DFT results

Si(100)-p(2×2) (clean, buckled dimers), surface Si atom (bonded to 3 Si, and to Al of the adsorbate; 0.3 Å below the adsorbate-free surface's top heavy atom) beside reacted AlMeCl2 (split into AlCl2 (on Si) and CH3 (on Si)), adsorbed at an areal density of 0.85/nm² by r²SCAN ΔSCF on r²SCAN+rVV10 geometries (remark: its lab check passed, but had no case like this; other products may be lower) -> silicon 2p3/2 ionisation energy referred to the adsorbate-free surface's vacuum level after calibration against a single measured line 104.36 eV, binding energy offset of the silicon 2p3/2 photoemission peak from the substrate's own peak 0.11 eV, Si 2p3/2 CLS in the initial-state approximation, relative to the substrate peak 0.05 eV, final-state contribution to the Si 2p3/2 core-level shift relative to the substrate peak 0.06 eV
amorphous SiO2 bearing 4.1 OH groups per square nanometer, Si atom (in C6H15O3Si; bonded to 3 O, and to O of the surface) of the adsorbed product of the step O-H* + Si(OEt)4 → O-Si(OEt)3* + EtOH, adsorbed at an areal density of 0.69/nm² by HSE06 ΔSCF on r²SCAN+rVV10 geometries (remark: its lab check passed, but had no case like this; one small patch, and a learned potential made the glass; the surface is metastable, as it has a lower form; the product may have lower forms) -> silicon 2p3/2 ionisation energy referred to the adsorbate-free surface's vacuum level after calibration against a single measured line 108.11 eV, binding energy offset of the silicon 2p3/2 photoemission peak from the substrate's own peak -0.80 eV